Computed values

Calculations on LiBaSrO6At in F-43m with DFT (PBEsol) yield an average volume per atom of 14 A^3/atom.